Σ13(320) boundary of Cu with O occupying interstitial position 1 / r2SCAN (CP2K, on a learned potential's structure) / specific grain boundary resistance: 0.791 fΩ m²
oxygen on the (0001) face of titanium after a 36.5-langmuir dose of O2 at 300 K / kinetic Monte Carlo on the mean of r2SCAN and BEEF-vdW (remark: a bulk oxide is more stable) / coverage of adsorbed oxygen: 0.91 ML
B for Si in plane 1 (site 1, with 4 Si as neighbours) at a contact of amorphous Y0.33Si0.67 on Si, sample 4 / r2SCAN (VASP, relaxed) / ΔE_seg (bulk reference): 0.03 eV / change in electron barrier height (ΔΦB,n): 0.296 eV / ΔV on dopant incorporation: -14.4 Å³
B for Ge in plane 1 (site 2, with 3 Ti, 2 Ge and 1 Si as neighbours) at a contact of amorphous Ti0.50(Si,Ge)0.50 on Si0.5Ge0.5, sample 2 / HSE06 with spin–orbit coupling / ΔE_seg (bulk reference): -0.65 eV / change in electron barrier height (ΔΦB,n): 0.02 eV
Ru(11-23) GB with C_Ru at the compressed site / r2SCAN (CP2K, on a learned potential's structure) / specific grain boundary resistance: 0.789 fΩ m²
Σ3 twist (110) copper grain boundary with an impurity C atom occupying interstice 1 / r2SCAN (our DFT code, on a learned potential's structure, mesh ang: 32) / GB segregation energy E_seg per defect: -0.6 eV / GB energy: 0.47 J/m²
Si(001)/SiO2 interface model A with Ge migrating along CH2-Si(IV)-O around site 7 (CH2 substituted for one O, Si-O-Si angles 131° and 134°) / HSE06 / migration barrier Em: 0.65 eV
Σ = 13 (510) molybdenum grain boundary with C in place of the tightly packed Mo atom / r2SCAN (our DFT code, on a learned potential's structure, coarse mesh) / GB segregation energy E_seg per defect: -1.30 eV / GB energy: 1.13 J/m²
Se for Si in plane 5 (site 2, with 1 Ge and 3 Si as neighbours) at a contact of amorphous Ti0.50(Si,Ge)0.50 on Si0.5Ge0.5, sample 13 / r²SCAN / ΔV on dopant incorporation: 7.31 Å³ / residual energy E_res after removing the dopant: 0.00065 eV / absolute value of the volume change that persists after the dopant is removed: 0.086 Å³
Ru (10-11) GB with interstitial O (site 1, 2× supercell) / r2SCAN (our DFT code, on a learned potential's structure, coarse mesh) / GB segregation energy E_seg per defect: -0.75 eV
chemisorbed oxygen on two monolayers of Pt on Pd(111) at +4% strain / BEEF-vdW (Quantum ESPRESSO, free layers: 2, k points: 12, layers: 4) / energy of adsorption of additional oxygen from 1/2 up to 1 monolayer coverage: 0 eV
gold (111) surface with adsorbed O atoms / HSE06 (our DFT code, free layers: 2, k points: 16, layers: 4) / O adsorption energy at 1/4 ML coverage: 0.44 eV / work function change at 1/4 ML: 0.67 eV